Simulation summary

aqueous [Pt(NO3)(OH)3(H2O)2] (octahedral, singlet, ligand bound by 1 O; ligand, in any protonation state: nitrate) was studied in B3LYP-D4/C-PCM with 12 explicit outer waters, where its average distance from platinum to the oxygen donor atoms of the ligand equals 2.081 angstrom, its average Pt–O distance to the hydroxo ligands equals 1.981 angstrom, its mean platinum–oxygen distance for inner-sphere water ligands equals 2.056 angstrom, its count of donated hydrogen bonds to outer-sphere water equals 6 and its number of H-bonds accepted from outer-shell waters equals 7.